{"compound": "Zr2TiGeO8", "space_group": "Cm", "system": "+1% biaxial strain in the (100) plane", "method": "r2SCAN", "electron effective mass [m_e]": 1.48}
{"compound": "AlGa2InSb4", "space_group": "Pm", "method": "LDA", "bulk modulus [GPa]": 54}
{"compound": "Mn2SbCl", "space_group": "P3m1", "method": "MACE-MPA-0 (machine-learned potential)", "remark": "doubtful: it relaxed to a cell whose proportions differ from the given one's by over 8%", "volume [Å³/atom]": 25.3}
{"compound": "Mn2Pd5Pt", "space_group": "P4/mmm", "system": "same cell size and shape as Mn2PtNi5", "method": "LDA", "density of states within about 0.2 eV of the Fermi level [states/eV per atom]": 0.946, "spin polarisation near the Fermi level [%]": 41.62, "largest spin moment on one atom [μB]": 3.187}